Computed values

SnSiTe3 [C2/m]
functional: r2SCAN+rVV10
ρ_calc: 5.38 g/cm³
energy above the convex hull of competing phases: 87 meV atom⁻¹
cohesive energy of the solid: 3.26 eV per atom

NaYSe₂ [R3̄m, No. 166]
functional: HSE06
calculated VBM–CBM gap: 2.71 eV

MgZn₃S₄ [P4̄3m, No. 215]
functional: r2SCAN with the gap of HSE06, with independent particles
extinction coefficient k of the film at 633 nm: 0.00
real part of the film's complex refractive index at 633 nm: 2.27

K₂LiInAs₂ [Cmce, No. 64]
functional: HSE06
calculated smallest direct gap: 1.37 eV

ZnHPO₄·H₂O [P1̄, No. 2]
functional: r2SCAN+rVV10
ΔHf: -1.69 eV per atom

Hf₃SnC [Cmcm, No. 63], (011) face
functional: r²SCAN
surface energy σ: 1.83 J/m^2

Zr₈C₅ [R3̄m, No. 166]
functional: r2SCAN, for the best-conducting or the mean polarisation
remark: above a zero of ε1 at 1.50 eV that is too damped to count
lowest plasmon resonance energy (max-conductivity or avg. polarization): 16.64 eV

Ga₃AlSb₄ [P4̄3m, No. 215]
functional: r2SCAN+rVV10
average volume per atom: 28.6 Å^3/atom

alpha-LuAlB₄
functional: r²SCAN
ΔHf: -0.54 eV per atom

ZrV₂O₆ [Cm, No. 8]
functional: r²SCAN
ρ_calc: 4.73 g/cm³
energy above the convex hull of competing phases: 74 meV atom⁻¹
cohesive energy of the solid: 6.50 eV per atom

Hf₄BN₂ [C2/m, No. 12]
functional: r²SCAN
ΔHf: -1.33 eV per atom

ScInS₃ [Fddd, No. 70]
functional: r2SCAN+rVV10
calculated VBM–CBM gap: 1.83 eV

Hg₃BeS₄ [I4̄2m, No. 121], bands: hse06, direction: fastest, kelvin: 300, field: 100, length: 50, screening: 0.05
functional: ensemble Monte Carlo (on r2SCAN's valleys corrected by HSE06, with an input set by hand)
remark: with an input chosen by hand
maximum electron drift velocity: 1.95 10⁷ cm/s
field E at which electron vd reaches 90% of v_max: 24 kV/cm
threshold field Eth for peak electron velocity: 33 kV/cm
electron velocity roll-off from the peak field Ep to 2E_p: 29 %
electron drift velocity under an applied field of 100 kV/cm: 1.08 10⁷ cm/s
average electron energy at 100 kV/cm: 1.090 eV

ZrNi4Zn [F-43m], (110) surface, no spin
functional: r²SCAN
vacuum work function: 4.24 eV

Bi8S3 [R-3m]
functional: r2SCAN+D4, with independent particles
extinction coefficient k of the film at 193 nm: 1.46
real part of the film's complex refractive index at 193 nm: 0.80

W₃MoSe₈ [P6̄m2, No. 187]
functional: r2SCAN+rVV10
rigidity modulus: 37 GPa
modulus of elasticity: 90 GPa

BiGa₂S₄ [P4/nnc, No. 126]
functional: HSE06
calculated VBM–CBM gap: 3.28 eV

Sr₂AgCoN₂ [Pmmm, No. 47]
functional: r²SCAN
ΔHf: -0.47 eV per atom

Ni2SbTe [P-6m2]
functional: r2SCAN, intrinsic part, bands filled at 300 K
collinear spin Hall conductivity from r2SCAN with spins parallel to the spin current: 129 ħ/e S/cm
spin-Hall conductivity (SHC) at the r²SCAN level: 232 ħ/e S/cm

chalcopyrite copper aluminum disulfide [I4̄2d, No. 122]
functional: Boltzmann equation in r2SCAN
fraction of the phonon thermal conductivity carried by interband tunneling at 300 K (r2SCAN BTE): 1.81 %
r2SCAN Boltzmann-transport lattice thermal conductivity anisotropy (highest/lowest direction) at 300 K: 1.03
smallest principal value of the lattice thermal conductivity tensor at 300 K calculated with the r²SCAN functional: 6.90 W/m·K
mean fractional phonon linewidth at T = 300 K from r²SCAN Boltzmann transport calculations: 2.39 %
mean κ_lat at T = 300 K obtained by solving the phonon Boltzmann equation with r2SCAN force constants: 7.05 W/m·K

γ-copper molybdate
functional: r2SCAN+U
ρ_calc: 4.84 g/cm³
energy above the convex hull of competing phases: 17 meV atom⁻¹

α-CF4 [C2/c]
functional: rev-vdW-DF2
ρ_calc: 2.18 g/cm³
energy above the convex hull of competing phases: -1079 meV atom⁻¹

CaLaZn₁₀ [P6/mmm, No. 191], (213̄0) face
functional: r²SCAN
surface energy σ: 1.17 J/m^2

high-temperature tetragonal niobium oxyphosphate
functional: HSE06
high-frequency dielectric constant ε∞: 3.48
min ω_opt(Γ): 52 cm⁻¹
highest zone-centre vibrational frequency including the LO shift: 1252 cm⁻¹

ZrGeO₃ [R3̄, No. 148], temperature: 300, mass of: Ge, mass: 118.7
functional: Boltzmann equation in r2SCAN+rVV10, with Ge's mass set to 118.7
average lattice thermal conductivity at 300 K (BTE, r2SCAN) with the atomic mass of one element changed: 5.92 W/m·K
mean phonon thermal conductivity of the isotopically pure crystal at 300 K from the Boltzmann transport equation in r2SCAN, with the mass of one element altered: 5.99 W/m·K
mean relative phonon linewidth at 300 K (BTE, r2SCAN, one element's mass changed): 3.30 %
relative coherence contribution to the lattice thermal conductivity at 300 K (BTE, r2SCAN, one element's mass changed): 4.88 %
4-phonon to total scattering rate ratio τ_4ph⁻¹/τ_tot⁻¹ for heat-carrying modes with one element's mass rescaled (phonon BTE, r2SCAN, 300 K): 5.7 %
phonon mean free path at 50% cumulative lattice thermal conductivity at 300 K (BTE, r2SCAN, one element's mass changed): 64.0 nm

Si₂TeSe [R3̄m, No. 166]
functional: r2SCAN, with independent particles
extinction coefficient k of the film at 248 nm: 2.21
real part of the film's complex refractive index at 248 nm: 0.75

Zr4N [Cmce]
functional: r2SCAN, for the best-conducting or the mean polarisation
remark: above a zero of ε1 at 0.28 eV that is too damped to count
lowest plasmon resonance energy (max-conductivity or avg. polarization): 16.36 eV

Mg₂Ni₂Sn [Immm, No. 71]
functional: r2SCAN+rVV10
ΔHf: -0.18 eV per atom

Na2ZnSe2 [Ibam]
functional: strained cells' stresses (r2SCAN+rVV10)
longitudinal elastic constant supplied to AMSET: 49 GPa

Sn₆Te₅ [C2/m, No. 12], (131) face
functional: r2SCAN+rVV10
vacuum work function: 4.18 eV

ScMnSi [P-62m]
functional: r²SCAN
magnetic moment per atom: 0.00 Bohr magnetons per atom

chalcopyrite AgGaS2 [I-42d]
functional: HSE06
calculated VBM–CBM gap: 2.25 eV
measured: band gap = 2.7 eV (chalcopyrite, 298 K)